Within HSE06, LiDyP₄O₁₂(201̄) in C2/c (top layer O, then O and P, from the bulk band edges) (remark: 4f levels left out) is found to have an electron affinity of 3.0 eV. Within r²SCAN, SrS₂(112) in I4/mcm (top layer a half-occupied layer of Sr₂S₂, then S, from the bulk band edges) is found to have an electron affinity of 2.2 eV. melilite-type Na₂LiBe₂F₇(110) (top layer BeF, then 2 F, from the bulk band edges) was studied in r²SCAN, where its electron affinity equals 0.6 eV. A (100)-oriented surface of Zn₂O(SO₄) in C2/m (top layer 2 O, then Zn, from the bulk band edges) was studied in r²SCAN, where its electron affinity equals 3.5 eV. Within HSE06, dolomite-type SrSn(BO₃)₂(011̄2) (top layer a half-occupied layer of O, then B, O, a half-occupied layer of O and SrSn, from the bulk band edges) is found to have an electron affinity of 2.9 eV. Within HSE06, the (001) surface of CuCrSnS4 in Imma (ending in Cu over Cr2S4, from the bulk band edges) is found to have an electron affinity of 4.7 eV. Within r²SCAN, the (0001) surface of BaIrSbO6 in P312 (ending in half a plane of Ba over 3 O, from the bulk band edges) is found to have an electron affinity of 2.5 eV. Within r²SCAN, SrCaYBiO₆(010) in P1̄ (top layer O, then O and SrO, from the bulk band edges) is found to have an electron affinity of 3.8 eV. Within HSE06, PbSnTe₂(101̄4) in R3m (top layer Te, then Sn, from the bulk band edges) is found to have an electron affinity of 4.5 eV. The (010) surface of Bi3FeO6 in Cmc21 (ending in 2 O over O, from the bulk band edges) was studied in r²SCAN+U, where its electron affinity equals 3.8 eV. weberite-type La₃TaO₇(001) (top layer La₂O₃, then 2 O, from the bulk band edges) was studied in r²SCAN, where its electron affinity equals 0.3 eV. Mg₂VO₄(110) in I4₁/amd (top layer a half-occupied layer of Mg₂O₄, then V, from the bulk band edges) was studied in r²SCAN+U, where its electron affinity equals 4.1 eV. InAl₂As₃(010) in Cc (top layer InAlAs₂, then As, from the bulk band edges) was studied in HSE06, where its electron affinity equals 3.6 eV. Within r²SCAN+rVV10, the (111) surface of PrTeCl in P4/nmm (ending in Pr over Te, from the bulk band edges) (remark: 4f levels left out) is found to have an electron affinity of 3.8 eV. Within HSE06, Rb₂V₃O₈(100) in P4bm (top layer O, then Rb, from the bulk band edges) is found to have an electron affinity of 3.1 eV. Within HSE06, Ba₄HfO₆(011̄2) in R3̄c (top layer a half-occupied layer of Ba, then O, from the bulk band edges) is found to have an electron affinity of -1.4 eV. Within HSE06, ZnAl₄O₇(110) in C2/c (top layer O, then Al, from the bulk band edges) is found to have an electron affinity of 2.2 eV. Within HSE06, hexagonal SmH₃(101̄0) in P3̄c1 (top layer H, then SmH₂, from the bulk band edges) (remark: 4f levels left out) is found to have an electron affinity of 2.4 eV. Cs₃AlO₃(110) in P2₁/c (top layer Cs (out of CsO), then O, Cs (out of CsO), O, Cs, Al and 2 O, from the bulk band edges) was studied in r²SCAN, where its electron affinity equals -0.8 eV. In₄AsP₃(001) in Amm2 (top layer a half-occupied layer of In, then 2 P, from the bulk band edges) was studied in HSE06, where its electron affinity equals 3.9 eV. C₅H₁₀N₇NaO₂(010) in P1̄ (top layer H, then O, from the bulk band edges) was studied in r²SCAN+rVV10, where its electron affinity equals 1.7 eV. half-Heusler ScPdSb(110) (top layer ScPdSb, then ScPdSb, from the bulk band edges) was studied in r²SCAN, where its electron affinity equals 3.6 eV. SrCuV₂O₇(100) in Pnma (top layer O, then O and V, from the bulk band edges) was studied in r²SCAN, where its electron affinity equals 7.1 eV. Within r²SCAN+rVV10, the (0001) surface of W2Se3S in P-6m2 (ending in S over W, from the bulk band edges) is found to have an electron affinity of 4.5 eV.